Simulation summary

Calculations on Ga on Zn's site next to N on O's site in InGaZnO4 (P2/m) (an ordered alloy) with HSE06 yield a metastable transition level above valence band (+3/+2) of 0.43 eV, a metastable transition level below conduction band (+3/+2) of 2.55 eV, a metastable transition level above valence band (+2/+1) of 0.14 eV and a metastable transition level below conduction band (+2/+1) of 2.85 eV. Calculations on S on As's site next to interstitial H in zinc-blende GaAs (F-43m) with HSE06 yield a metastable transition level above valence band (+2/+1) of 0.79 eV and a metastable transition level below conduction band (+2/+1) of 0.56 eV. Calculations on C_O–Ca_Zr in monoclinic ZrO2 with HSE06 yield a metastable transition level above valence band (-3/-4) of 3.66 eV and a metastable transition level below conduction band (-3/-4) of 1.55 eV. With HSE06, we obtain for a vacancy of S next to a vacancy of S in zinc-blende ZnS (F-43m) a metastable transition level above valence band (+4/+3) of 0.84 eV, a metastable transition level below conduction band (+4/+3) of 2.54 eV, a metastable transition level above valence band (+3/+2) of 0.32 eV, a metastable transition level below conduction band (+3/+2) of 3.05 eV, a metastable transition level above valence band (+2/+1) of 2.10 eV and a metastable transition level below conduction band (+2/+1) of 1.27 eV. Calculations on Si_Hf–Si_Hf in o-HfO2 (Pca21) with HSE06 yield a metastable transition level above valence band (0/-1) of 5.57 eV, a metastable transition level below conduction band (0/-1) of 0.52 eV, a metastable transition level above valence band (-1/-2) of 3.49 eV and a metastable transition level below conduction band (-1/-2) of 2.59 eV. Calculations on Ti_Hf–Vac_Si in HfSiO4 (I41/amd) with r²SCAN (remark: the host may rearrange around Ti_Hf–v_Si(+1); a lower state of Ti_Hf–v_Si(+1) may be missing; Ti_Hf–v_Si(0) can rearrange into a lower defect; the host may rearrange around Ti_Hf–v_Si(0); Ti_Hf–v_Si can rearrange into a lower defect) yield a metastable transition level above valence band (+1/0) of 1.63 eV. With r²SCAN, we obtain for F on O's site next to O on N's site in Si2N2O (Cmc21) a metastable transition level above valence band (+2/+1) of 3.06 eV, a metastable transition level above valence band (+1/0) of 0.69 eV, a metastable transition level above valence band (0/-1) of 5.09 eV and a metastable transition level above valence band (-1/-2) of 4.31 eV. Calculations on O_N–O_i in β-Si3N4 (P63/m) with r²SCAN yield a metastable transition level above valence band (-2/-3) of 4.21 eV.